DFT results

ordered GaAs<sub>0.4</sub>Sb<sub>0.6</sub> in No. 44 was studied in HSE06, where its calculated energy gap equals 0.7 eV.
Pt<sub>3</sub>Ag in No. 187 was studied in r2SCAN, where its calculated energy gap equals 0.0 eV.